Computed values

When the reaction Si-C + H2S → Si-SH + H-C of one molecule with one Si-C bond in hydrogenated amorphous SiC with 42 atomic percent hydrogen (simulated as Si40C44H60) (at one 1.86 Å bond picked as typical, with the attacked Si bonded to 1 H and 3 C, and the leaving C to 4 Si at angles of 95°, 104° and 109° to the bond, with the molecule beside it, before it reacts) is calculated with r²SCAN+rVV10 (remark: the glass is a bond-switching model), the q_Bader(attacked Si) is 2.76 e, the leaving C Bader charge is -2.69 e, the q_Bader(S of the molecule) is 0.04 e and the Bader effective charge of the H atom that undergoes transfer is -0.02 e.
When the second transition state in the aqueous cleavage of the Si-O bond of Si((CH2)3NH2)(OH)2-OSiH3 (a cluster model of a low-k film or a silane's monolayer) by water (helped by H3PO4) (3 further explicit waters, etchant at 1 mol/L, associative path; at this point: Si-O breaks and H transfer) is calculated with B3LYP-D4/C-PCM, the Si-O bond distance (bond to the leaving group) is 1.975 angstrom and the imaginary-mode frequency νi (magnitude) is 602 cm⁻¹.
We ran r²SCAN+rVV10 on the etch step (*N)(*O)2Si(NH2) + HF(g) → (*O)2SiF(NH2) + *NH (HF breaking the Si-N back bond) on amorphous Si2N2O with 1.7 NH2, 3.4 OH and 3.4 NH per nm² (at the Si that starts bonded to O at 1.63, O at 1.64, N at 1.71 and N at 1.72 Å, whose 1.72 Å bond breaks, 1.18 nm² cell) (remark: one patch of a glass that a learned potential made; one site of one small amorphous model; the surface is metastable, as it has a lower form) and found that its ZPE correction to Ea (adsorbed state → TS) is -0.08 eV, its vibrational zero-point correction to the saddle-point energy relative to the infinitely separated reactants is 0.01 eV and its change in zero-point energy upon adsorption, before reaction is 0.09 eV.
When the etch step FNO(g) → F (held as an anion, near the surface but with no covalent bond to it) + NO (near the surface, with no covalent bond to it), with none of the surface's bonds parted, where the NO is held as a cation (the first reaction of FNO near the Si-Si back bond of (*Si)2(*SiCl)SiCl) on Si(100)-(2×1), with one Cl on each dimer atom (1.18 nm² cell) is calculated with r²SCAN+rVV10 (remark: the saddle may be that of another motion), the ZPE correction to Ea (adsorbed state → TS) is -0.01 eV and the vibrational zero-point correction to the saddle-point energy relative to the infinitely separated reactants is 0.02 eV.
We ran r2SCAN on interstitial W in monoclinic HfO2 [P21/c] (net spin 0 μB at charge 0 and 1 μB at charge -1) (remark: the spin is unsure; a lower electronic state was found; such values missed their lab check) and found that its Franck–Condon shift dFC in charge state 0, from the geometry of charge state -1 is 0.95 eV, its mean number of phonons emitted (Huang–Rhys factor) on relaxing in charge state 0 from the charge -1 geometry is 34, its ħΩ (charge 0, 0/-1 configuration coordinate) is 22 meV and its ħΩ (charge -1, 0/-1 configuration coordinate) is 20 meV.
When a parallel bilayer of H-WTe2 in AbA AbA stacking (sites lettered from the bottom, anions in capitals) is calculated with optB86b-vdW (remark: not checked against measurements; sensitive to the choice of valence shells), the energy relative to AbA BcB stacking is 87.77 meV per unit cell and the van der Waals gap (distance between facing atomic planes) is 4.176 angstrom.
We ran HSE06 ΔSCF on r²SCAN+rVV10 geometries on a surface O atom (bonded to H and Al, and to B of the adsorbate; accepting an H bond from O; 0.1 Å below the adsorbate-free surface's top heavy atom; one of 2 alike) beside reacted BCl3 (split into BCl2 (on O) and Cl (on Al)) on hydroxylated (0001)-oriented α-Al2O3 slab with 5.1 singly coordinated and 5.1 bridging OH groups per nm² (coverage 0.73 per nm²) (remark: its lab check passed, but had no case like this; other products may be lower) and found that its EB(O 1s) (adsorbate-free surface E_vac = 0, calibrated to one experimental line) is 538.96 eV and its XPS chemical shift of O 1s from the substrate component is 2.47 eV.
We ran PBE0-D3(BJ)//ωB97X-D3(BJ) on the complex between the products RuH2(O)F2 and HF of the gas-phase RuH(O)F3 + H2 protolysis (singlet) (remark: not checked against measurements; a species has a lower, rearranged form) and found that its ΔH(298 K) relative to separated reactants is -78.6 kJ mol⁻¹.
We ran ωB97M-V//r²SCAN+rVV10 on the reaction ZrBr3* + F* → Zr vacancy + ZrFBr3(g) at a top Zr atom (originally bonded to 6 F; already out on the surface, 6.4 Å from its lattice site) on m-ZrO2(-111) fluorinated to 18.0 F per nm² (in a rebuilt form of the surface, 1.33 nm² cell) (remark: not checked against measurements; the surface has many rebuilt forms, and lower ones may exist; the surface is metastable, as it has a lower form) and found that its energy change on desorption of the etch product is 2.59 eV.
We ran a mean-field microkinetic model on r²SCAN+rVV10//rev-vdW-DF2 (worse than guessing on published processes) on thermal ALD of NiSi on Ni/Si-terminated NiSi(010) (axes b < a < c) from Ni(tmeda)Cl2, then SiH2Cl2 (doses: 10 Pa for 2 s then 100 Pa for 10 s, with 5 s purges, tmeda: tetramethylethylenediamine) (remark: this model missed its lab check; growth from the precursor alone may be false; the model has no sink for the precursor's carbon, so any that stays limits growth; some by-products' volatility is assumed; the precursor may be bound too weakly, as this method favours another spin; saturation is unsure, as dense layers rebuild the surface; self-limited growth; the amount may depend on the film's assumed reach; the deposit may be partly another silicide or the metal) and found that its net Ni gain per ALD cycle at a substrate temperature of 100 °C is 5.1 atoms/nm² and its net Si gain per ALD cycle at a substrate temperature of 100 °C is 4.3 atoms/nm².
When Si–N bond cleavage by aqueous OH⁻ in the silicon nitride cluster model Si(OH)3-NH2 (6 further explicit waters, etchant at 1 mol/L, associative path) is calculated with ωB97M-V/SMD//B3LYP-D4 (remark: this method missed its lab check), the Gibbs energy change ΔG for forming the prereaction complex from the separated reactants at 25 °C is -16.0 kJ mol⁻¹, the Gibbs free energy of the first transition state (Si-O bond formation and 2 H transfers) relative to the separated reactants at 25 °C is 33.5 kJ mol⁻¹, the ΔG(INT) vs. separated reactants (adduct, 25 °C) is -12.5 kJ mol⁻¹, the Gibbs free energy of TS2 (Si–N bond cleavage) relative to the separated reactants at 25 °C is -10.6 kJ mol⁻¹ and the ΔG(separated reactants → product complex) at 25 °C is -62.3 kJ mol⁻¹.
When the exchange reaction NbBr5(g) + Al(N(CH3)2)3(g) → Nb(N(CH3)2)Br4(g) + Al(N(CH3)2)2Br(g) is calculated with ωB97M-V//ωB97X-D3(BJ) (remark: not checked against measurements), the H(TS) − ΣH(isolated starting reactants) at 298 K for step 2 of 2 on the singlet path is -107.1 kJ mol⁻¹.